LDA predicts that ordered Al0.2In0.8As0.4Sb0.6 (Cm) (remark: doubtful: it includes the strain energy of another functional's geometry) has an enthalpy of mixing ΔH_mix from the Cm end members In5As2Sb3 and Al5As2Sb3 of 3.539 meV per atom.